DFT results

r²SCAN predicts that the (100) face of Pd5Au2Te (palladium gold telluride) (space group I4/mmm) (10.2 Å thick layer) has a workfunction of 4.9 eV.